aqueous cleavage of the Si-Si bond of SiF-Si under the dimer of a nine-atom cage cut from Si(100) and capped with H (a cluster model of silicon) by HF, 3 further explicit waters, etchant at 1 mol/L, associative path by LC-ωPBE-D3(BJ)/SMD//B3LYP-D4 (remark: this method missed its lab check) → Δ‡G at 25 °C (greatest increase from the reactants or any preceding local minimum) 100.4 kJ mol⁻¹, log10 of the reaction rate per bond in 1/s from the Eyring equation at 25 °C with 1 M etchant -4.8
reaction cyclo[C(CH2CH3)CH2CH2CHCH]* → EtCpH* + H* on Rh(111), EtCpH: 1-ethylcyclopentadiene by RPBE//rev-vdW-DF2 (remark: not checked against measurements) → ΔrE for separately adsorbed species -0.27 eV
H–Cr pair (neutral atoms, isolated), lowest electronic state found, relative to the separate atoms by scalar-relativistic ωB97M-V (remark: not checked against measurements) → interaction energy at a separation of 0.25 Å 387.3 eV, interaction energy at a separation of 0.3 Å 260.6 eV, interaction energy at a separation of 0.35 Å 179.2 eV, interaction energy at a separation of 0.4 Å 125.8 eV, interaction energy at a separation of 0.45 Å 90.06 eV, interaction energy at a separation of 0.5 Å 65.72 eV
amorphous In-Ga-Zn oxide (In:Ga:Zn = 3:2:1), Ga atom (bonded to 4 O; 2.75 Å from the defect) at interstitial H (charge -1; as H on metal; nearest metals In at 1.9 Å, In at 2.0 Å, Ga at 2.8 Å, Ga at 3.0 Å and In at 3.5 Å) by LAK on r2SCAN geometries (remark: such values missed their lab check; a learned potential made the glass; the structure isn't a minimum in HSE06; usually not the lowest form at this charge) → C_Q(⁷¹Ga) 21.8 MHz
anatase TiO2 with 1 Pb for Ti and 1 O vacancy in 16 formula units, lowest arrangement found, stress-free, space group Pm by r2SCAN+rVV10 (remark: not checked against measurements) → calculated band gap 2.3 eV
an extra H atom in amorphous Mo2C, in one cell, at the most stable site, with nearby atoms Mo 1.97, Mo 2.01, Mo 2.07, Mo 2.07, Mo 2.08, Mo 2.14 Å away, without zero-point energy by RPBE on rescaled r2SCAN geometries (remark: not checked against measurements; a learned potential made the glass) → lowest site solution energy per atom referenced to gaseous H2 -0.03 eV
amorphous Si3N4 with 4.3 NH2 and 4.3 NH per nm², reaction N-H* + Ru(cymene)(chd) → N-Ru(cymene)(chd·H)* (Ru(cymene)(chd) = (1,3-cyclohexadiene)(p-cymene)ruthenium) at a full inhibitor layer of acetic acid (bound by AcOH + NH2* → C2H3O2* + NH3; 4.3 per nm²), less one molecule per cell,, 1.16 nm² cell, gas at 10 Pa by transition-state theory on ωB97M-V//r2SCAN+rVV10 (remark: not checked against measurements; a spectator ligand has slipped on or left its metal; an unconfirmed saddle; its edge-sharing tetrahedra may be unusually reactive; one patch of a glass that a learned potential made; the slab has a lower form; with estimated vibrations) → Arrhenius activation energy referenced to the adsorbed state at 250 °C 2.56 eV, log10[k(250 °C)/s⁻¹] for the adsorbed precursor state reacting -10.4, log10 of the backward rate constant (s⁻¹) at 250 °C 3.0, lg(rf / s⁻¹) per site, reverse reaction excluded, T = 250 °C -14.1
gaseous Ga(NMe2)3, name: tris(dimethylamido)gallium by binary-encounter-Bethe (BEB) theory on Hartree-Fock orbitals with an ωB97M-V threshold (remark: not checked against measurements) → ionization rate constant Kiz for Maxwellian electrons at Te = 2 eV 1.1e-15 m³/s, ionization rate constant Kiz for Maxwellian electrons at Te = 3 eV 6.7e-15 m³/s, ionization rate constant Kiz for Maxwellian electrons at Te = 5 eV 3.7e-14 m³/s, ionization rate constant Kiz for Maxwellian electrons at Te = 10 eV 1.8e-13 m³/s
wurtzite BeO, P_Be defect by r2SCAN → P site-projected magnetic moment inside the PAW augmentation sphere, defect charge 0 0.36 Bohr magnetons, P site-projected magnetic moment inside the PAW augmentation sphere, defect charge -2 0.37 Bohr magnetons
initially bare W(110), after adsorbing 10.6 F per nm², removal of one surface atom as WF4(g), 0.85 nm² cell by RPBE//r2SCAN+rVV10 (remark: not checked against measurements; an upper bound) → E_rem, lowest value among the sites found, any ligands sourced from the surface 4.80 eV
IrAl in Pm-3m, free-standing 0.64 nm thick (110) film, 3 atomic layers, with 7.9 N atoms/nm² adsorbed in an ordered layer on the top face, 300 K, current along [001] by PBEsol on rescaled r2SCAN geometries (remark: not checked against measurements) → ballistic electrical conductance per unit width with a rigid -0.2 eV shift of the Fermi level 9.41 G₀/nm, ballistic electrical conductance per unit width with a rigid -0.1 eV shift of the Fermi level 7.84 G₀/nm, ballistic electrical conductance per unit width with a rigid +0.1 eV shift of the Fermi level 7.46 G₀/nm, ballistic electrical conductance per unit width with a rigid +0.2 eV shift of the Fermi level 6.78 G₀/nm
hexagonal La2O3, Va_La defect, net spin 1 μB at charge -2 and 0 μB at charge -3 by DD-r2SCAN (remark: one charge is never the lowest (negative U); such values missed their lab check) → vertical optical emission energy, conduction band to defect, charge -2 before capture 3.16 eV
monoclinic Al3N4Y in Cm, Ru_Y defect, an ordered alloy by DD-RSH-CAM (remark: a charge may not be stable) → lowest thermodynamically stable charge state -2 e
HfSiO4 in I41/amd, interstitial H, net spin 1 μB at charge 0 and 0 μB at charge -1 by r2SCAN (remark: one charge is never the lowest (negative U); such values missed their lab check) → Franck–Condon shift dFC in charge state 0, from the geometry of charge state -1 1.79 eV, Franck–Condon shift dFC in charge state -1, from the geometry of charge state 0 2.40 eV
cubic AlOs in Pm-3m, N_i defect, most stable site, N next to 2 Al and 4 Os by r2SCAN (remark: rough, from a coarse k-mesh) → V_rel 6.5 Å3
gas-phase DI channel e⁻ + GaFCl → 2e⁻ + GaF⁺ + Cl by PBE0-D3(BJ)//ωB97X-D3(BJ) (remark: not checked against measurements) → reaction threshold energy from thermochemistry at 0 K 12.43 eV